Simulation summary

r2SCAN meta-GGA gives the (100) surface of cubic CaHfO$_{3}$ in #204 a surface energy of 2.99 J/m².